Calculated properties

crystal, symmetry, method, remark, energy relative to the composition-weighted average of Li₂WO₄ and Na₂WO₄ in their R-3 forms [meV per atom]
Li₄Na₂O₁₂W₃, "P-1, no. 2", HSE06 hybrid DFT, doubtful: it includes the strain energy of another functional's geometry, 11.80